Ba1 Ga1 In1 O4 (space group Imma) by MACE-MPA-0 (machine-learned potential) (remark: doubtful: the cell and its end members may not have kept one structure) -> BaIn2O4–BaGa2O4 mixing energy (Fd-3m endmembers as reference) 5.149 meV per atom
Ba2In3GaO8 (space group R-3m) by PBEsol+D3 (remark: doubtful: it includes the strain energy of another functional's geometry) -> BaIn2O4–BaGa2O4 mixing energy (Fd-3m endmembers as reference) -0.222 meV per atom